First-principles data

Cu12Ga3Ge (space group P4/mmm, No. 123) / r2SCAN / first-neighbor distance r(Cu–Cu): 2.58 Å / distance between the nearest copper and gallium atoms: 2.58 Å / distance between the nearest copper and germanium atoms: 2.58 Å
Ca2Mg2Zn (space group C2/c) / r2SCAN / distance between the nearest magnesium and zinc atoms: 2.85 Å / distance between the nearest calcium and zinc atoms: 3.18 Å
MnFeGa (space group P6_3/mmc, No. 194) / r2SCAN / distance between the nearest manganese and gallium atoms: 2.44 Å / first-neighbor distance r(Fe–Fe): 2.55 Å
Sc4Ru3Sn (space group R-3m, No. 166) / r2SCAN / distance between the nearest scandium and ruthenium atoms: 2.66 Å / distance between the nearest scandium and tin atoms: 2.91 Å
Zr2O3 (space group Pnma, No. 62) / r2SCAN / distance between the nearest zirconium and oxygen atoms: 2.14 Å
BaCa14La (space group P4/mmm) / r2SCAN / first-neighbor distance r(Ca–Ca): 3.84 Å / distance between the nearest calcium and lanthanum atoms: 3.87 Å / distance between the nearest barium and calcium atoms: 3.98 Å
Ba3MgPu2O9 (space group P-3m1, No. 164) / r2SCAN+U / distance between the nearest plutonium and oxygen atoms: 2.09 Å / distance between the nearest magnesium and oxygen atoms: 2.13 Å / distance between the nearest barium and oxygen atoms: 2.92 Å
La2Ni3CuSi4 (space group P-4m2, No. 115) / r2SCAN / distance between the nearest nickel and silicon atoms: 2.35 Å / distance between the nearest copper and silicon atoms: 2.40 Å / distance between the nearest lanthanum and silicon atoms: 3.13 Å
Tl3YAs2O6 (space group P-3m1, No. 164) / r2SCAN / distance between the nearest arsenic and oxygen atoms: 1.77 Å / distance between the nearest yttrium and oxygen atoms: 2.26 Å / distance between the nearest thallium and oxygen atoms: 2.97 Å
Zn2SnGeN4 (space group Pmn2_1, No. 31) / r2SCAN / distance between the nearest germanium and nitrogen atoms: 1.86 Å / distance between the nearest zinc and nitrogen atoms: 2.03 Å / distance between the nearest tin and nitrogen atoms: 2.06 Å
La2Rh4Ga3Ge (space group P-4m2, No. 115) / r2SCAN / distance between the nearest rhodium and gallium atoms: 2.50 Å / distance between the nearest rhodium and germanium atoms: 2.50 Å / distance between the nearest lanthanum and rhodium atoms: 3.23 Å
BaAgGe2 (space group Cmcm) / r2SCAN / first-neighbor distance r(Ge–Ge): 2.51 Å / distance between the nearest silver and germanium atoms: 2.64 Å / distance between the nearest barium and silver atoms: 3.35 Å
KDySiSe4 (space group P2_1, No. 4) / r2SCAN+rVV10 / distance between the nearest silicon and selenium atoms: 2.24 Å / distance between the nearest dysprosium and selenium atoms: 2.90 Å / distance between the nearest potassium and selenium atoms: 3.28 Å
NH4HCO2 (space group Pc) / r2SCAN+rVV10 / distance between the nearest hydrogen and nitrogen atoms: 1.03 Å / distance between the nearest carbon and hydrogen atoms: 1.11 Å / distance between the nearest carbon and oxygen atoms: 1.26 Å
Cr5Te2Se6 (space group C2/m, No. 12) / r2SCAN / distance between the nearest chromium and selenium atoms: 2.46 Å / distance between the nearest chromium and tellurium atoms: 2.75 Å
Y6Ni2Ge (space group Immm) / r2SCAN / first-neighbor distance r(Ni–Ni): 2.37 Å / distance between the nearest yttrium and nickel atoms: 2.72 Å / distance between the nearest yttrium and germanium atoms: 2.98 Å
Ti2WRh9 (space group P4/mmm, No. 123) / r2SCAN / distance between the nearest titanium and rhodium atoms: 2.67 Å / first-neighbor distance r(Rh–Rh): 2.68 Å / distance between the nearest tungsten and rhodium atoms: 2.68 Å
Cs4BeH6 (space group Cm, No. 8) / r2SCAN+rVV10 / distance between the nearest beryllium and hydrogen atoms: 1.46 Å / distance between the nearest cesium and hydrogen atoms: 2.89 Å
AgSnGe2Te4 (space group P2/m, No. 10) / r2SCAN+rVV10 / distance between the nearest germanium and tellurium atoms: 2.93 Å / distance between the nearest silver and tellurium atoms: 2.99 Å / distance between the nearest tin and tellurium atoms: 3.05 Å
Sr3IrCu (space group Pmmn, No. 59) / r2SCAN / distance between the nearest iridium and copper atoms: 2.45 Å / distance between the nearest strontium and iridium atoms: 3.10 Å
CsVSe3 (space group C222_1, No. 20) / r2SCAN+rVV10 / distance between the nearest vanadium and selenium atoms: 2.29 Å / distance between the nearest cesium and selenium atoms: 3.62 Å
Cu3Au (space group P6_3/mmc, No. 194) / r2SCAN / first-neighbor distance r(Cu–Cu): 2.55 Å / distance between the nearest copper and gold atoms: 2.64 Å
Zn2InTaN4 (space group Pmn2_1, No. 31) / r2SCAN / distance between the nearest tantalum and nitrogen atoms: 1.94 Å / distance between the nearest zinc and nitrogen atoms: 2.03 Å / distance between the nearest indium and nitrogen atoms: 2.14 Å
Y3MgAg (space group Cmcm, No. 63) / r2SCAN / distance between the nearest yttrium and silver atoms: 3.17 Å / distance between the nearest yttrium and magnesium atoms: 3.19 Å